Relaxed structures from a DFT study of these cases:
- C on Si's site with added H near the interface of SiO2 on Si(001) (model 3)
- C on Si's site near the interface of SiO2 on Si(001) (model 3)

They can include metastable forms and reference structures, such as a clean host or a free molecule. Learned potentials proposed many of the starting structures, and made any amorphous part.

A periodic cell (CH7O69Si132, charge +1), relaxed in r2SCAN:
209
Lattice="10.8886 0 0 0 10.8886 0 0.5359 0.1607 30.0152" pbc="T T T"
O 2.821 8.195 0.163
O 8.326 2.71 0.253
Si 4.422 4.104 0.63
Si 1.669 7.1 0.608
Si 3.939 9.319 0.634
Si 1.3 1.286 0.714
Si 7.26 1.564 0.778
Si 9.442 3.777 0.838
Si 7.465 7.38 0.777
Si 9.156 9.102 0.754
Si 2.837 5.412 1.848
Si 5.589 8.216 1.949
Si 2.839 0.039 1.981
Si 8.334 5.523 1.982
Si 0.106 8.21 1.978
Si 5.693 2.779 2.068
Si 8.315 10.85 2.104
Si 0.053 2.617 2.179
Si 4.239 1.397 3.335
Si 1.501 4.091 3.32
Si 4.231 6.769 3.269
Si 6.995 4.173 3.422
Si 9.726 6.798 3.387
Si 1.466 9.575 3.361
Si 6.852 9.574 3.414
Si 9.641 1.274 3.53
Si 2.867 8.161 4.648
Si 2.869 2.752 4.698
Si 0.18 5.441 4.74
Si 5.565 5.487 4.741
Si 8.291 8.18 4.698
Si 5.547 0.056 4.77
Si 8.312 2.745 4.78
Si 0.155 10.858 4.833
Si 1.52 1.393 6.101
Si 6.928 1.398 6.127
Si 4.211 4.111 6.092
Si 9.707 4.089 6.115
Si 1.529 6.823 6.076
Si 6.94 6.848 6.098
Si 4.189 9.538 6.068
Si 9.636 9.507 6.125
Si 8.315 5.461 7.431
Si 0.139 8.155 7.444
Si 2.853 10.901 7.45
Si 0.174 2.736 7.488
Si 5.575 2.765 7.461
Si 2.862 5.472 7.473
Si 5.575 8.227 7.455
Si 8.294 10.903 7.478
Si 4.215 1.394 8.794
Si 9.673 1.377 8.829
Si 6.958 4.115 8.809
Si 9.675 6.8 8.806
Si 4.224 6.859 8.816
Si 1.479 9.541 8.799
Si 1.521 4.1 8.868
Si 6.92 9.572 8.869
Si 5.625 5.513 10.146
Si 5.549 0.103 10.205
Si 2.928 2.741 10.216
Si 8.32 2.763 10.182
Si 10.999 5.443 10.198
Si 8.299 8.141 10.16
Si 2.84 8.209 10.178
Si 11.027 10.89 10.178
Si 1.516 1.381 11.518
Si 1.498 6.793 11.52
Si 9.632 9.511 11.496
Si 4.199 9.603 11.53
Si 6.935 1.461 11.587
Si 9.63 4.113 11.608
Si 4.315 4.173 11.551
Si 6.976 6.785 11.59
Si 10.922 8.071 12.829
Si 5.581 8.225 12.805
Si 8.232 10.854 12.824
Si 11.051 2.724 12.854
Si 2.914 5.476 12.885
Si 2.806 10.905 12.929
Si 5.959 3.186 12.972
Si 8.192 5.34 13.093
H 4.858 2.369 13.875
Si 9.549 1.394 14.068
Si 1.398 9.425 14.133
Si 1.562 4.069 14.201
Si 4.341 6.844 14.184
Si 6.88 9.523 14.245
C 7.015 4.204 14.274
Si 9.626 6.78 14.354
Si 3.964 1.224 14.642
Si 8.156 2.88 15.31
Si 5.906 5.502 15.422
Si 10.862 10.798 15.372
Si 2.842 8.158 15.484
Si 11.111 5.4 15.574
Si 8.236 8.199 15.659
Si 5.575 10.842 15.725
Si 2.909 2.992 15.856
O 1.042 0.911 16.128
Si 9.938 3.69 16.642
Si 7.224 1.251 16.836
Si 4.287 4.584 16.796
Si 1.827 6.564 16.853
Si 3.985 9.567 16.927
Si 9.385 9.801 16.878
Si 0.632 2.047 17.224
Si 6.9 6.99 17.17
O 8.374 0.16 17.289
O 2.094 2.772 17.304
O 3.151 5.68 17.289
H 3.077 10.508 17.643
H 9.558 4.099 18.003
O 5.067 4.075 18.12
O 6.761 2.041 18.177
O 1.086 7.213 18.151
O 9.992 9.034 18.199
Si 5.379 8.421 18.367
O 11.019 1.259 18.531
Si 6.325 3.426 18.896
O 9.56 6.47 18.917
Si 10.629 7.701 18.91
O 7.585 4.446 18.971
Si 7.998 6.023 19.137
O 6.026 9.703 19.202
O 4.777 7.414 19.513
Si 10.849 1.233 20.14
O 5.807 3.104 20.365
O 11.077 8.128 20.397
O 9.273 1.154 20.535
O 4.699 0.742 20.673
O 0.635 2.584 20.67
O 7.719 6.35 20.715
Si 5.658 10.329 20.674
O 0.673 10.769 20.694
O 3.233 2.869 21.013
Si 4.546 7.606 21.119
Si 4.71 2.277 21.211
O 1.59 4.913 21.396
Si 10.947 9.421 21.364
O 7.028 10.794 21.364
O 3.021 7.206 21.452
O 4.877 9.154 21.477
Si 8.576 0.183 21.644
Si 1.768 3.295 21.571
O 9.362 9.658 21.617
O 5.511 6.65 21.98
Si 7.011 6.088 22.168
Si 2.316 6.031 22.314
O 6.978 4.519 22.596
O 5.23 2.453 22.736
O 0.812 9.15 22.755
O 8.738 0.872 23.083
O 1.502 2.778 23.074
O 3.462 5.216 23.112
O 1.326 6.673 23.41
O 7.711 6.927 23.361
Si 6.208 3.457 23.567
H 1.951 3.186 23.822
Si 0.665 8.052 23.934
O 10.011 7.758 24.223
O 7.225 2.539 24.419
Si 8.089 1.175 24.523
O 5.335 4.309 24.632
Si 3.925 5.085 24.646
Si 8.59 7.203 24.695
O 7.167 10.79 24.958
O 2.751 4.182 25.318
O 4.07 6.539 25.323
O 1.358 8.6 25.267
O 9.319 1.42 25.542
O 8.759 5.803 25.509
O 7.95 8.341 25.666
O 5.431 8.809 25.742
Si 6.88 9.529 25.943
H 2.838 10.568 25.853
O 0.766 2.671 26.171
Si 4.537 7.632 26.427
Si 2.142 9.412 26.426
Si 2.045 3.547 26.625
Si 10.161 2.223 26.655
O 9.366 3.602 26.995
Si 8.987 5.183 26.989
O 3.23 8.359 27.051
O 3.133 2.599 27.35
O 5.309 4.135 27.419
O 5.391 6.815 27.547
O 1.091 9.943 27.543
O 6.939 10.142 27.451
O 1.646 4.765 27.603
O 5.399 1.429 27.736
O 10.199 6.022 27.697
O 7.615 5.369 27.818
O 10.358 1.184 27.892
Si 4.59 2.8 28.014
Si 6.033 5.432 28.098
Si 6.165 0.214 28.499
Si 0.591 5.521 28.561
Si 11.038 10.759 28.573
O 9.933 9.74 29.196
O 1.387 6.722 29.298
O 5.096 10.192 29.313
H 7.715 7.297 29.36
O 7.219 0.913 29.501
O 4.448 3.09 29.607
O 10.919 4.45 29.628
O 5.788 5.342 29.708
H 2.365 2.404 29.755
O 0.99 0.331 29.876

A periodic cell (CH7O69Si132, charge +1), relaxed in r2SCAN:
209
Lattice="10.8886 0 0 0 10.8886 0 0.5359 0.1607 30.0152" pbc="T T T"
O 8.355 2.676 0.241
O 2.845 8.161 0.152
Si 4.424 4.097 0.631
Si 1.688 7.075 0.605
Si 3.961 9.286 0.623
Si 1.317 1.244 0.716
Si 9.164 9.07 0.734
Si 7.275 1.542 0.763
Si 9.474 3.742 0.822
Si 7.485 7.338 0.761
Si 2.845 5.385 1.851
Si 5.61 8.172 1.932
Si 5.705 2.748 2.046
Si 8.358 5.48 1.963
Si 0.118 8.178 1.963
Si 2.86 10.883 1.974
Si 8.323 10.812 2.085
Si 0.081 2.584 2.17
Si 4.267 1.349 3.318
Si 1.526 4.047 3.317
Si 4.257 6.726 3.257
Si 1.491 9.522 3.349
Si 7.024 4.119 3.4
Si 9.751 6.748 3.368
Si 6.875 9.523 3.399
Si 9.668 1.22 3.504
Si 2.889 8.105 4.638
Si 2.894 2.695 4.683
Si 0.197 5.387 4.729
Si 5.592 5.425 4.714
Si 8.313 8.12 4.679
Si 8.335 2.681 4.757
Si 0.177 10.801 4.811
Si 5.568 10.885 4.754
Si 1.546 1.325 6.077
Si 6.959 1.327 6.107
Si 4.245 4.048 6.069
Si 9.73 4.017 6.094
Si 1.555 6.758 6.063
Si 6.967 6.772 6.071
Si 9.668 9.438 6.1
Si 4.218 9.471 6.056
Si 5.604 2.695 7.434
Si 2.89 5.397 7.449
Si 8.335 5.38 7.407
Si 0.163 8.085 7.429
Si 5.6 8.131 7.43
Si 2.877 10.833 7.428
Si 0.198 2.659 7.465
Si 8.324 10.82 7.454
Si 4.25 1.317 8.759
Si 9.704 1.29 8.803
Si 1.562 4.008 8.836
Si 6.984 4.034 8.791
Si 9.706 6.704 8.776
Si 4.245 6.772 8.805
Si 1.509 9.468 8.782
Si 6.964 9.455 8.827
Si 5.619 5.401 10.137
Si 8.333 8.022 10.148
Si 5.589 10.87 10.122
Si 2.962 2.654 10.196
Si 8.34 2.658 10.151
Si 11.044 5.349 10.157
Si 2.865 8.133 10.166
Si 11.057 10.808 10.166
Si 1.569 1.28 11.503
Si 6.939 1.32 11.497
Si 9.687 4.006 11.544
Si 1.518 6.708 11.498
Si 9.683 9.395 11.473
Si 4.223 9.553 11.489
Si 4.37 4.022 11.564
Si 6.985 6.662 11.564
Si 8.26 10.742 12.744
Si 11.105 2.633 12.829
Si 2.909 5.351 12.847
Si 5.64 8.199 12.753
Si 10.971 7.982 12.859
Si 5.833 2.784 12.998
Si 8.207 5.156 12.998
Si 2.921 10.893 12.956
Si 9.65 1.201 13.984
C 7.178 3.816 14.024
Si 4.275 6.865 14.043
Si 1.505 9.345 14.147
Si 1.542 4.034 14.221
Si 6.888 9.506 14.228
Si 9.556 6.674 14.309
Si 4.287 1.479 14.35
H 6.57 4.418 14.715
Si 8.289 2.672 15.183
Si 10.925 10.672 15.382
Si 11.041 5.367 15.564
Si 2.9 8.047 15.646
Si 8.235 8.175 15.623
Si 5.559 10.891 15.632
Si 3.041 3.007 15.748
O 1.052 0.85 16.094
Si 5.192 6.385 16.054
Si 9.967 3.59 16.607
Si 7.226 1.241 16.756
Si 3.987 9.686 16.921
Si 9.354 9.793 16.872
Si 3.994 4.7 17.039
Si 1.65 6.512 16.963
Si 0.744 2.013 17.183
O 2.264 2.621 17.202
O 8.354 0.154 17.268
Si 6.876 7.334 17.358
H 3.002 10.637 17.5
O 2.671 5.442 17.681
H 9.444 3.963 17.935
O 6.747 2.135 18.034
O 0.923 7.367 18.13
O 4.967 4.096 18.18
O 9.813 9.092 18.283
O 11.106 1.28 18.522
Si 5.363 8.737 18.504
Si 6.282 3.445 18.856
O 7.49 4.533 18.915
O 9.468 6.5 18.904
Si 10.49 7.772 18.954
Si 7.909 6.083 19.174
O 5.959 9.999 19.358
O 4.78 7.647 19.59
Si 10.874 1.298 20.124
O 5.86 3.037 20.339
O 10.949 8.174 20.444
O 9.292 1.265 20.53
O 0.675 2.654 20.632
O 0.643 10.817 20.708
O 7.701 6.382 20.757
O 4.56 0.821 20.904
Si 5.618 10.498 20.872
O 3.264 3.079 20.955
Si 4.566 7.727 21.211
Si 4.685 2.399 21.251
O 1.565 5.027 21.398
Si 10.875 9.494 21.388
O 6.997 0.149 21.488
Si 1.78 3.408 21.534
O 3.035 7.316 21.508
O 9.297 9.783 21.644
Si 8.577 0.345 21.676
O 4.951 9.242 21.656
O 5.509 6.703 22.016
Si 7.01 6.144 22.217
Si 2.312 6.12 22.332
O 7 4.577 22.639
O 5.173 2.623 22.773
O 0.754 9.218 22.768
O 1.548 2.843 23.024
O 8.794 1.027 23.113
O 3.448 5.281 23.122
O 1.321 6.749 23.43
O 7.728 6.988 23.389
Si 6.201 3.546 23.62
H 1.995 3.241 23.779
Si 0.663 8.126 23.957
O 10.022 7.813 24.287
Si 8.076 1.229 24.543
O 7.176 2.575 24.463
O 5.351 4.438 24.67
Si 3.901 5.141 24.66
Si 8.601 7.242 24.733
O 7.174 10.804 24.909
O 2.755 4.179 25.296
O 1.397 8.69 25.259
O 3.989 6.591 25.351
O 8.769 5.832 25.527
O 9.27 1.441 25.606
O 7.948 8.37 25.697
O 5.429 8.824 25.718
Si 6.871 9.56 25.92
H 2.863 10.649 25.895
O 0.749 2.673 26.157
Si 4.524 7.672 26.435
Si 2.163 9.483 26.442
Si 2.028 3.556 26.602
Si 10.153 2.243 26.687
O 9.375 3.631 27.02
Si 8.979 5.207 27.009
O 3.245 8.431 27.076
O 3.108 2.615 27.347
O 5.28 4.147 27.419
O 6.925 10.185 27.417
O 1.617 4.791 27.548
O 5.378 6.832 27.539
O 1.092 9.985 27.548
O 5.368 1.438 27.741
O 10.174 6.045 27.743
O 7.589 5.374 27.808
O 10.366 1.212 27.928
Si 4.563 2.812 28.016
Si 6.01 5.443 28.093
Si 6.152 0.225 28.49
Si 0.589 5.517 28.558
Si 11.027 10.766 28.589
O 9.923 9.724 29.177
O 1.407 6.701 29.294
H 7.735 7.259 29.344
O 5.109 10.176 29.305
O 7.222 0.916 29.477
O 4.424 3.098 29.607
O 10.952 4.415 29.61
H 2.381 2.325 29.724
O 5.773 5.346 29.704
O 0.961 0.295 29.916

A periodic cell (CH7O69Si132, charge +1), relaxed in r2SCAN:
209
Lattice="10.8886 0 0 0 10.8886 0 0.5359 0.1607 30.0152" pbc="T T T"
O 2.811 8.206 0.164
O 8.315 2.718 0.257
Si 4.413 4.114 0.629
Si 1.66 7.109 0.609
Si 3.932 9.328 0.631
Si 1.289 1.3 0.717
Si 7.25 1.571 0.78
Si 9.431 3.787 0.841
Si 7.454 7.392 0.781
Si 9.149 9.114 0.757
Si 2.826 5.42 1.85
Si 2.83 0.05 1.98
Si 8.321 5.533 1.986
Si 0.097 8.218 1.984
Si 5.576 8.226 1.954
Si 5.68 2.785 2.071
Si 8.305 10.859 2.113
Si 0.039 2.624 2.186
Si 4.226 1.406 3.34
Si 1.487 4.101 3.323
Si 4.217 6.779 3.273
Si 6.98 4.182 3.424
Si 9.712 6.807 3.391
Si 1.456 9.586 3.362
Si 6.839 9.584 3.42
Si 9.625 1.286 3.542
Si 2.854 2.761 4.704
Si 0.164 5.449 4.747
Si 5.55 5.495 4.746
Si 2.852 8.172 4.656
Si 8.276 8.188 4.706
Si 5.532 0.064 4.778
Si 8.29 2.758 4.793
Si 0.145 10.866 4.838
Si 1.505 1.402 6.108
Si 6.907 1.407 6.141
Si 4.195 4.12 6.098
Si 9.688 4.103 6.126
Si 1.513 6.833 6.082
Si 6.924 6.854 6.104
Si 4.177 9.543 6.079
Si 9.623 9.515 6.128
Si 8.293 5.472 7.448
Si 0.15 2.741 7.495
Si 5.551 2.778 7.479
Si 2.843 5.481 7.48
Si 5.558 8.225 7.468
Si 11.009 8.163 7.456
Si 2.842 10.915 7.46
Si 8.281 10.911 7.484
Si 4.195 1.4 8.82
Si 9.651 1.385 8.843
Si 6.941 4.121 8.825
Si 9.658 6.813 8.826
Si 4.21 6.853 8.831
Si 1.467 9.551 8.804
Si 1.496 4.106 8.866
Si 6.908 9.579 8.867
Si 5.556 0.111 10.212
Si 2.891 2.764 10.232
Si 8.287 2.752 10.203
Si 10.975 5.44 10.207
Si 5.592 5.492 10.173
Si 2.828 8.221 10.181
Si 8.273 8.158 10.183
Si 11.011 10.903 10.193
Si 1.513 1.358 11.544
Si 1.483 6.797 11.505
Si 9.638 9.526 11.523
Si 4.19 9.624 11.52
Si 6.88 1.499 11.624
Si 4.306 4.126 11.582
Si 9.59 4.113 11.615
Si 6.949 6.79 11.587
Si 10.927 8.072 12.841
Si 5.568 8.247 12.8
Si 11.05 2.776 12.888
Si 2.913 5.493 12.851
Si 8.179 10.879 12.858
Si 2.893 0.093 12.965
Si 5.731 3.004 13.135
Si 8.126 5.319 13.08
Si 9.794 1.159 13.982
Si 1.513 9.385 14.084
Si 1.611 4.1 14.212
C 6.921 4.228 14.205
Si 4.335 6.849 14.166
Si 9.609 6.747 14.337
Si 6.864 9.511 14.279
Si 4.266 1.502 14.409
Si 5.881 5.523 15.385
Si 10.977 10.655 15.401
Si 2.881 8.141 15.502
Si 7.879 3.201 15.611
Si 11.129 5.406 15.571
Si 8.229 8.16 15.653
Si 5.545 10.89 15.682
Si 3.017 2.99 15.786
O 1.141 0.766 16.158
Si 10.046 3.599 16.542
H 7.348 4.05 16.722
Si 7.213 1.19 16.85
Si 4.311 4.596 16.801
Si 1.853 6.553 16.873
Si 4.017 9.588 16.911
Si 9.392 9.743 16.867
O 8.418 0.136 17.239
Si 0.743 1.971 17.175
O 2.207 2.683 17.23
Si 6.907 6.956 17.178
O 3.163 5.666 17.333
H 3.1 10.482 17.671
H 9.612 3.914 17.926
O 5.129 4.046 18.092
O 6.81 1.963 18.23
O 1.101 7.204 18.161
O 9.984 8.995 18.201
Si 5.4 8.424 18.351
O 11.077 1.277 18.515
Si 6.367 3.381 18.895
O 9.585 6.424 18.913
Si 10.636 7.67 18.918
O 7.641 4.387 19.037
Si 8.024 5.974 19.144
O 6.046 9.703 19.195
O 4.776 7.426 19.496
Si 10.87 1.231 20.119
O 5.804 3.088 20.355
O 11.07 8.111 20.404
O 9.289 1.148 20.5
O 4.694 0.73 20.672
O 0.639 2.578 20.679
O 7.737 6.348 20.712
Si 5.668 10.329 20.665
O 0.68 10.757 20.673
O 3.233 2.864 21.014
Si 4.555 7.606 21.103
Si 4.71 2.267 21.206
O 7.034 10.813 21.35
O 1.597 4.914 21.394
O 3.029 7.208 21.443
Si 10.946 9.419 21.354
O 4.9 9.149 21.472
Si 8.586 0.195 21.622
Si 1.772 3.295 21.574
O 9.363 9.664 21.606
O 5.517 6.641 21.958
Si 7.018 6.085 22.158
Si 2.323 6.035 22.307
O 6.98 4.517 22.59
O 5.231 2.449 22.731
O 0.806 9.155 22.751
O 8.747 0.889 23.059
O 1.506 2.787 23.08
O 3.467 5.22 23.109
O 1.335 6.68 23.402
O 7.709 6.927 23.355
Si 6.208 3.454 23.559
H 1.958 3.2 23.824
Si 0.665 8.054 23.927
O 10.013 7.747 24.222
O 7.228 2.54 24.412
Si 8.1 1.18 24.503
O 5.336 4.305 24.628
Si 3.931 5.091 24.642
Si 8.587 7.203 24.69
O 7.184 10.791 24.943
O 2.752 4.201 25.323
O 4.085 6.546 25.315
O 1.354 8.604 25.263
O 9.33 1.427 25.522
O 8.746 5.804 25.509
O 7.951 8.343 25.661
O 5.435 8.822 25.738
Si 6.886 9.537 25.934
H 2.83 10.575 25.857
O 0.767 2.685 26.171
Si 4.543 7.64 26.42
Si 2.138 9.413 26.424
Si 10.162 2.229 26.645
Si 2.046 3.558 26.627
O 9.36 3.602 26.992
Si 8.981 5.184 26.986
O 3.231 8.362 27.044
O 3.133 2.605 27.347
O 5.308 4.144 27.419
O 6.942 10.156 27.442
O 5.396 6.825 27.543
O 1.087 9.937 27.546
O 1.648 4.768 27.615
O 5.399 1.438 27.739
O 10.198 6.022 27.689
O 7.616 5.371 27.827
O 10.355 1.185 27.879
Si 4.589 2.808 28.013
Si 6.032 5.441 28.098
Si 6.164 0.219 28.495
Si 0.585 5.527 28.562
Si 11.036 10.765 28.569
O 9.928 9.752 29.202
O 1.375 6.731 29.3
O 5.096 10.194 29.308
H 7.704 7.311 29.364
O 7.216 0.914 29.505
O 4.441 3.1 29.606
O 10.907 4.462 29.633
O 5.779 5.353 29.709
H 2.355 2.43 29.77
O 0.99 0.346 29.867

A periodic cell (CH7O69Si132, charge +1), relaxed in r2SCAN:
209
Lattice="10.8886 0 0 0 10.8886 0 0.5359 0.1607 30.0152" pbc="T T T"
O 2.863 8.199 0.136
O 8.374 2.714 0.231
Si 4.457 4.111 0.618
Si 1.704 7.11 0.58
Si 3.978 9.32 0.619
Si 1.346 1.281 0.691
Si 9.198 9.102 0.742
Si 7.306 1.569 0.751
Si 9.487 3.784 0.817
Si 7.513 7.379 0.761
Si 2.877 5.422 1.823
Si 5.637 8.219 1.926
Si 2.89 0.045 1.963
Si 5.747 2.785 2.042
Si 8.387 5.525 1.965
Si 0.157 8.22 1.961
Si 0.112 2.626 2.149
Si 8.366 10.857 2.081
Si 4.284 6.771 3.242
Si 4.303 1.4 3.308
Si 1.56 4.098 3.295
Si 1.525 9.579 3.341
Si 7.056 4.169 3.397
Si 9.786 6.799 3.362
Si 6.909 9.576 3.387
Si 9.705 1.278 3.499
Si 2.93 8.169 4.626
Si 5.614 0.06 4.743
Si 2.944 2.766 4.665
Si 0.245 5.448 4.715
Si 5.629 5.487 4.706
Si 8.356 8.185 4.668
Si 8.381 2.747 4.754
Si 0.224 10.87 4.808
Si 4.264 9.54 6.042
Si 1.605 1.409 6.061
Si 7.006 1.393 6.099
Si 4.294 4.114 6.069
Si 9.781 4.091 6.084
Si 1.598 6.827 6.051
Si 7.008 6.842 6.056
Si 9.712 9.507 6.09
Si 5.667 2.765 7.436
Si 2.946 5.484 7.439
Si 8.387 5.465 7.39
Si 0.214 8.165 7.42
Si 5.652 8.215 7.417
Si 2.942 10.927 7.411
Si 8.378 10.899 7.447
Si 0.268 2.752 7.45
Si 1.566 9.574 8.748
Si 4.315 1.395 8.773
Si 9.782 1.374 8.772
Si 1.619 4.115 8.833
Si 7.058 4.115 8.781
Si 9.74 6.8 8.768
Si 4.301 6.867 8.795
Si 7.014 9.54 8.821
Si 8.457 2.755 10.125
Si 0.212 5.477 10.145
Si 5.691 5.493 10.108
Si 2.928 8.268 10.132
Si 0.231 10.9 10.148
Si 5.664 0.064 10.151
Si 3.024 2.759 10.182
Si 8.376 8.125 10.151
Si 1.645 1.367 11.479
Si 7.097 1.394 11.468
Si 4.437 4.136 11.535
Si 9.805 4.091 11.545
Si 1.55 6.894 11.451
Si 9.743 9.499 11.465
Si 4.296 9.623 11.524
Si 7.04 6.742 11.56
Si 2.98 5.569 12.723
Si 0.35 2.729 12.845
Si 5.681 8.227 12.799
Si 8.384 10.846 12.799
Si 5.978 2.887 12.903
Si 11.029 8.153 12.88
Si 2.978 0.12 12.952
Si 8.313 5.255 12.962
C 7.283 3.911 13.971
Si 9.763 1.348 14.059
Si 1.735 4.209 14.122
Si 4.225 6.979 14.13
Si 4.492 1.577 14.232
Si 6.969 9.549 14.21
Si 1.51 9.557 14.226
Si 9.632 6.774 14.288
H 6.624 4.532 14.658
Si 8.33 2.779 15.206
Si 3.668 3.517 15.357
Si 11.134 5.419 15.488
Si 2.828 8.184 15.6
Si 5.609 10.923 15.582
Si 11.036 10.932 15.55
Si 5.202 5.591 15.695
Si 8.206 8.156 15.658
O 1.16 1.136 16.314
Si 9.985 3.742 16.619
Si 7.218 1.282 16.725
Si 1.668 6.574 16.922
Si 4.025 9.725 16.873
Si 9.359 9.849 16.92
Si 6.679 7.023 17.193
O 8.332 0.2 17.283
Si 0.694 2.216 17.453
H 3.103 10.697 17.523
Si 3.219 3.938 17.56
O 2.733 5.508 17.6
H 9.409 4.275 17.865
O 6.577 2.123 17.965
O 2.012 2.97 18.084
O 0.85 7.316 18.109
O 9.796 9.101 18.314
O 4.627 3.9 18.368
Si 5.279 8.553 18.413
O 10.873 1.306 18.587
O 9.338 6.49 18.834
Si 6.079 3.356 18.88
O 7.253 4.479 18.885
Si 10.409 7.717 18.93
Si 7.785 6.016 19.103
O 5.978 9.731 19.334
O 4.605 7.507 19.489
Si 10.742 1.177 20.191
O 5.81 2.875 20.377
O 10.867 8.037 20.442
O 9.165 1.104 20.582
O 7.641 6.298 20.705
O 0.547 10.674 20.667
O 0.573 2.47 20.803
Si 5.58 10.282 20.827
O 4.558 0.642 20.851
O 3.201 2.853 21.034
Si 4.44 7.561 21.116
Si 4.65 2.203 21.284
O 1.512 4.832 21.445
O 2.918 7.146 21.445
Si 10.825 9.353 21.39
O 6.93 10.785 21.53
Si 1.729 3.218 21.636
O 4.831 9.063 21.588
Si 8.496 0.164 21.73
O 9.26 9.629 21.717
O 5.41 6.536 21.89
Si 6.922 6.034 22.148
Si 2.241 5.972 22.334
O 6.934 4.466 22.573
O 0.765 9.087 22.742
O 5.167 2.443 22.799
O 8.734 0.9 23.134
O 3.419 5.189 23.116
O 1.545 2.709 23.151
O 1.266 6.615 23.44
O 7.579 6.888 23.358
Si 6.175 3.443 23.593
H 2.006 3.144 23.876
Si 0.588 7.999 23.928
O 9.918 7.715 24.133
O 7.191 2.541 24.462
Si 8.069 1.186 24.568
O 5.33 4.346 24.637
Si 3.903 5.09 24.645
Si 8.512 7.172 24.659
O 7.148 10.79 24.966
O 2.754 4.164 25.323
O 4.036 6.554 25.3
O 1.233 8.542 25.288
O 8.731 5.786 25.484
O 9.292 1.426 25.595
O 7.907 8.318 25.64
O 5.4 8.825 25.745
H 2.773 10.506 25.715
Si 6.859 9.521 25.939
O 0.761 2.677 26.2
Si 4.503 7.64 26.412
Si 2.085 9.392 26.375
Si 2.05 3.546 26.638
Si 10.154 2.238 26.688
O 9.359 3.62 27.011
Si 8.984 5.2 26.976
O 3.183 8.36 27.017
O 3.146 2.601 27.358
O 5.322 4.14 27.407
O 6.954 10.13 27.445
O 5.359 6.819 27.528
O 1.092 9.99 27.506
O 1.669 4.788 27.589
O 5.425 1.436 27.719
O 10.211 6.039 27.662
O 7.614 5.41 27.801
O 10.358 1.21 27.931
Si 4.611 2.803 28.007
Si 6.031 5.448 28.08
Si 6.193 0.221 28.486
Si 0.605 5.547 28.535
Si 11.054 10.773 28.571
O 9.962 9.734 29.182
O 1.401 6.748 29.275
H 7.77 7.296 29.343
O 5.123 10.207 29.301
O 7.259 0.921 29.474
O 4.483 3.091 29.601
O 10.942 4.47 29.597
H 2.403 2.381 29.713
O 5.802 5.359 29.69
O 1.023 0.318 29.872
